binary-encounter-Bethe (BEB) theory on G0W0 levels//ωB97X-D3(BJ) run on gaseous Hf(OMe)4(NMe3), name: tetramethoxo(trimethylamine)hafnium (remark: not checked against measurements) finished: rate coefficient for ionization by electron impact (Maxwell–Boltzmann distribution, k_BT_e = 2 eV) = 8.6e-16 m³/s, rate coefficient for ionization by electron impact (Maxwell–Boltzmann distribution, k_BT_e = 3 eV) = 7e-15 m³/s, rate coefficient for ionization by electron impact (Maxwell–Boltzmann distribution, k_BT_e = 5 eV) = 4.6e-14 m³/s, rate coefficient for ionization by electron impact (Maxwell–Boltzmann distribution, k_BT_e = 10 eV) = 2.4e-13 m³/s
PBE0-D3(BJ)//ωB97X-D3(BJ) run on the gas-phase dissociative ionization e⁻ + Sn(NMe2) → Sn + NMe2⁺ (rearranged) + 2 e⁻ (remark: not checked against measurements; an atom's spin-orbit lowering may be too small) finished: 0 K thermochemical threshold energy = 8.34 eV
DFT (r2SCAN) run on NbN (P-6m2), Cl migration by the interstitial mechanism, at rest Cl takes a site of N and pushes that atom out (remark: not checked against measurements; the small cell strains the interstitial, raising its energy; the small cell strains the saddle, raising its energy; a lower path may have been missed; reaching this path from the most stable site may cost more) finished: Em (3D diffusion, without ZPE) = 4.21 eV, ZPE-corrected migration barrier for 3D diffusion = 4.20 eV
RPBE//r²SCAN+rVV10 run on Si(111), with one H on each top Si atom, after adsorbing 3.5 H per nm², removal of one surface atom as SiH3(g), 1.15 nm² cell (remark: not checked against measurements; a rebuilt layer, which a real surface needn't reach; an upper bound) finished: removal energy at the easiest site found, with any ligands taken from the surface = 2.64 eV
harmonic transition-state theory on RPBE//rev-vdW-DF2 run on bond scission in adsorbed CH3CH(CH3)NCH yielding CH3C(CH3)NCH* + H* on the Ni/Si termination of NiSi(010) (Miller indices for b < a < c) finished: log10 k_fwd (s⁻¹) at 200 °C = 5.2, log10 k_fwd (s⁻¹) at 300 °C = 6.4, log10 k_fwd (s⁻¹) at 400 °C = 7.3, log10 of the reverse rate coefficient in s⁻¹ per surface site at 300 °C, for unit coverages of the reacting species = 10.7
LAK on r²SCAN geometries run on amorphous In-Ga-Zn-O (In:Ga:Zn = 2:1:3), O atom (bonded to 2 In, 1 Ga and 1 Zn; 2.64 Å from the defect) at interstitial H (charge -1; as H on metal; nearest metals In at 1.8 Å, Ga at 1.9 Å, Zn at 2.5 Å, Zn at 3.2 Å and In at 3.3 Å) (remark: such values missed their lab check; a learned potential made the glass; usually not the lowest form at this charge; includes a lasting rearrangement of the glass) finished: ¹⁷O NMR quadrupolar coupling parameter C_Q = 2.97 MHz
HSE06 on r²SCAN+rVV10 geometries run on polar orthorhombic (Pca21) ZrO2, (011) film at +1% biaxial strain, uniform polarization reversal with oxygen crossing the cation planes, through Pbcm finished: computed VBM–CBM gap (at the transition state) = 5.5 eV
PBE0-D3(BJ) on r²SCAN+rVV10 geometries run on amorphous SiOCN (hydrogen content 11 at.%, cell composition Si40O40N18C10H14), reaction Si-O + CH3OH → Si-OCH3 + H-O of one molecule with one Si-O bond, at one 1.64 Å bond picked as typical, with the attacked Si bonded to 2 O and 2 C, and the leaving O to 2 Si at an angle of 120° to the bond (remark: not checked against measurements; the glass is a bond-switching model) finished: initial-state energy (molecule next to the bond) referenced to the free gas and the bare glass = -0.73 eV
DFT (r2SCAN) run on amorphous In-Ga-O with In:Ga = 1:2, O atom (bonded to 1 In and 2 Ga; 3.50 Å from the defect) at an O vacancy (charge +2; the missing O was bonded to 1 In and 2 Ga; nearest metals In at 2.4 Å, Ga at 2.5 Å, Ga at 2.6 Å, Ga at 2.8 Å and Ga at 3.2 Å) (remark: not checked against measurements; a learned potential made the glass; includes a lasting rearrangement of the glass; without the cell's charged background, about 0.2 eV higher per unit of positive charge; with the core hole its sign may differ) finished: ΔEB(O 1s, initial state) with respect to the pristine-film O average = -0.12 eV, initial-state ΔBE(O 1s) vs. the same atom without the defect = 0.11 eV
RPBE//rev-vdW-DF2 run on cyclo[C(CCH2)CHCHCHCH] adsorbed on Ru/Si-terminated CsCl-type RuSi(110) precovered with 14.4 Si per nm², 0.97 nm² cell (remark: the same calculation in rev-vdW-DF2 missed its lab check on clean surfaces) finished: adsorption energy E_ads (negative = bound) = -0.80 eV, ΔE_ads relative to the clean surface (positive = weaker adsorption) = -0.18 eV
harmonic transition-state theory on r²SCAN+rVV10//rev-vdW-DF2 run on the reaction HCl* → Cl* + H* on Si-terminated tetragonal WSi2(112) precovered with 12.1 F per nm², 1.24 nm² cell (remark: the same calculation in rev-vdW-DF2 missed its lab check on clean surfaces' barriers; the surface itself rearranges; the layer has a lower arrangement that the search missed; the layer rearranges into a higher form than its reference, and a lower one may exist; the search may have missed a lower arrangement of the layer; may include a further rebuilding of the surface; the saddle is mainly another motion than the bond's breaking) finished: log10 k_fwd (s⁻¹) at 200 °C = 1.9, log10 k_fwd (s⁻¹) at 300 °C = 3.6, log10 k_fwd (s⁻¹) at 400 °C = 4.8
HSE06 on r²SCAN geometries run on amorphous Ga-Zn-O with Ga:Zn = 1:2, O atom (bonded to 4 Zn; 3.93 Å from the defect) at an O vacancy (charge +2; the missing O was bonded to 1 Ga and 3 Zn; nearest metals Zn at 2.3 Å, Zn at 2.8 Å, Zn at 3.3 Å, Zn at 3.3 Å and Zn at 3.6 Å) (remark: such values missed their lab check; a learned potential made the glass; includes a lasting rearrangement of the glass) finished: ¹⁷O NMR quadrupolar coupling parameter C_Q = 3.90 MHz